DFT results

When a surface Hf atom (bonded to 6 O, and to O of the adsorbate; 1.6 Å below the adsorbate-free surface's top heavy atom) beside the adsorbed product of the step O-H* + Hf(MeCp)2Me(OMe) → O-Hf(MeCp)Me(OMe)* + MeCpH on hydroxylated monoclinic HfO2(-111), with 2.3 terminal OH and 2.3 bridging OH per nm² (coverage 0.76 per nm²) is calculated with r2SCAN+rVV10 (remark: the product may have lower forms), the minimum bond distance r_min(Hf–O) is 2.03 angstrom, the longest Hf–O bond length is 2.23 angstrom and the Hf–O bond length to the adsorbate is 2.17 angstrom.
When a Hf atom (in C4H11HfO3; bonded to 3 O, and to 2 O of the surface) of the adsorbed product of the step O-Hf(OEt)3* + H2O → O-Hf(OH)(OEt)2* + EtOH (earlier: Hf(OEt)4 monomer binds at O-H and loses OEt as EtOH) on (101) surface of α-cristobalite SiO2 with a single-silanol density of 4.9 nm⁻² (surface coverage 0.61 nm⁻²) is calculated with r2SCAN+rVV10 (remark: the product may have lower forms), the minimum bond distance r_min(Hf–O) is 1.90 angstrom, the longest Hf–O bond length is 2.03 angstrom, the minimum adsorbate–substrate bond length d(Hf–O) is 1.94 angstrom, the d_max(Hf–O) to the surface is 2.38 angstrom and the vertical offset Δz from the highest non-H atom of the pre-adsorption surface is 1.2 angstrom.